- (11-20) InAu3Sc4 surface (space group R-3m), 9.6 Å thick layer: r2SCAN meta-GGA mean distance to the nearest neighbour 2.809 Å, distance between the film's outermost nuclei 7.748 Å, shortest distance between two atoms 2.747 Å
- (010) B4P2AsSb surface (space group Cm), 8.4 Å thick layer: HSE03 electron affinity 4.67 eV
- In2GeSTe2 (space group Fmm2): DFT-LDA density of states within about 0.4 eV of the Fermi level 0.378 states/eV per atom
- RuMnLaP2 (space group I-4m2): GGA-PBEsol density of states within about 0.2 eV of the Fermi level 0.605 states/eV per atom, shear modulus (Hill average) 78.31 GPa, Young's modulus (Hill average) 193.8 GPa, elastic constant C11 286.4 GPa, elastic constant C12 113.2 GPa, elastic constant C13 86.75 GPa
- (100) NbZr4N4 surface (space group I4/m), 10.6 Å thick layer: r2SCAN meta-GGA density of states within about 0.2 eV of the Fermi level 0.394 states/eV per atom
- ordered Sc7Hf0.5Ti0.5 (space group Amm2), neutral Vac_{Sc} (site 1 of 7), 32-atom supercell: r2SCAN meta-GGA density of states within about 0.4 eV of the Fermi level 1.532 states/eV per atom
- BeGePAs (space group I212121), neutral P vacancy, 64-atom cell: DFT-LDA (remark: doubtful) net spin moment of the cell 0.494 μB, largest spin moment on one atom 0.040 μB
- Al3Co3Si (space group R-3m): HSE06 hybrid DFT density of states within about 0.4 eV of the Fermi level 0.254 states/eV per atom, spin polarisation near the Fermi level 22.51 %, largest spin moment on one atom 0.649 μB